Computed values

1. CrV₂S₆ in P3̄1m: r2SCAN+SOC (remark: doubtful: it includes the strain energy of another functional's geometry) enthalpy of mixing ΔH_mix from the P3̄m1 end members VS₂ and CrS₂ -0.535 meV per atom